DFT results

## ordered Pb2SnS1.5Te1.5 [P3m1, #156], neutral native Sn interstitial (Sn_i), 48-atom cell, μ_i = μ_i(pure element)
BLYP results
remark: doubtful: it includes the strain energy of another functional's geometry
ΔE_f: 3.2 eV

## MgHf2Pd9 [P4/mmm, #123], neutral missing Pd atom (v_Pd) (site 2 of 4), 24-atom cell, μ_i = μ_i(pure element)
PET-OMAD-S (machine-learned potential) results
ΔE_f: 2.1 eV

## Y3Sc4AlN8 [P2, #3], neutral missing N atom (v_N) (next to 1 Al, 2 Sc and 3 Y), 32-atom cell, μ_i = μ_i(pure element)
DFT-PBEsol results
remark: doubtful
ΔE_f: 3.1 eV

## Ga3PAs2 [C2221, #20], neutral As on the Ga site (As_Ga) (next to 2 As and 2 P), 24-atom cell, μ_i = μ_i(pure element)
DFT-PBEsol results
ΔE_f: 2.2 eV

## MgMoO4 [Cmcm, #63], neutral native O interstitial (O_i), 36-atom cell, μ_i = μ_i(pure element)
DFT (LDA) results
remark: doubtful: it includes the strain energy of another functional's geometry
ΔE_f: 0.6 eV

## Nb4AlC2P [P-6m2, #187], neutral Al on the Nb site (Al_Nb) (site 1 of 2), 32-atom cell, μ_i = μ_i(pure element)
DFT-HSE06 results
remark: doubtful: it includes the strain energy of another functional's geometry
ΔE_f: 2.6 eV

## LuFe4Al8 [I4/mmm], neutral Al-on-Fe antisite, 26-atom cell, from the pure elements
PET-OMat-S (machine-learned potential) results
ΔE_f: 0.8 eV

## Y2Sc4AlN7 [R-3m, #166], neutral missing N atom (v_N) (site 2 of 4), 42-atom cell, μ_i = μ_i(pure element)
PET-OMAD-S (machine-learned potential) results
ΔE_f: 3.5 eV

## NbPd2Al [P4/mmm, #123], neutral Nb on the Pd site (Nb_Pd), 32-atom cell, μ_i = μ_i(pure element)
DFT-r2SCAN results
ΔE_f: 1.6 eV

## PtNiSb4 [P2/m], neutral Ni vacancy, 24-atom cell, from the pure elements
BLYP results
remark: doubtful: it includes the strain energy of another functional's geometry
ΔE_f: 1.1 eV

## Sb2SeTe2, neutral Te on the Sb site (Te_Sb) (next to 2 Se and 4 Te) in a sheet, 20-atom cell, μ_i = μ_i(pure element)
PET-OMat-S (machine-learned potential) results
ΔE_f: 0.9 eV

## Zr2AuAg [P4/mmm, #123], neutral C interstitial (C_i), 32-atom cell, μ_i = μ_i(pure element)
DFT-r2SCAN results
ΔE_f: -0.6 eV

## RuCu3Zn4 [P4/mmm, #123], neutral missing Ru atom (v_Ru), 32-atom cell, μ_i = μ_i(pure element)
DFT-r2SCAN results
ΔE_f: 0.5 eV

## GeSiC3 [Cm, #8], neutral missing Ge atom (v_Ge) (site 2 of 2), 50-atom cell, μ_i = μ_i(pure element)
DFT-r2SCAN results
ΔE_f: 0.2 eV

## Nb3Br8, neutral missing Br atom (v_Br) (site 2 of 4) in a sheet, supercell of 33 atoms, under bromine-rich conditions
DFT-PBEsol results
ΔE_f: 3.6 eV

## Nb2RhCo [P4/mmm, #123], neutral missing Nb atom (v_Nb), 32-atom cell, μ_i = μ_i(pure element)
DFT-r2SCAN results
remark: doubtful
ΔE_f: 1.7 eV